| Formula | Case | Functional | Remark | Initial-state O 1s binding-energy shift (relative to its element's mean in the defect-free film) [eV] | Initial-state O 1s binding-energy shift (relative to the same atom without the defect) [eV] |
|---|---|---|---|---|---|
| amorphous InGaZnO4 | O atom (bonded to 1 In, 1 Ga and 2 Zn; 3.41 Å from the defect) at an O vacancy holding one H (charge +1; as H on metal; the missing O was bonded to 1 In, 1 Ga and 1 Zn; nearest metals Ga at 1.7 Å, Zn at 2.1 Å, In at 2.3 Å, Zn at 2.8 Å and Zn at 3.0 Å) | r²SCAN | not checked against measurements; a learned potential made the glass; without the cell's charged background, about 0.2 eV higher per unit of positive charge; with the core hole its sign may differ | -0.07 | 0.15 |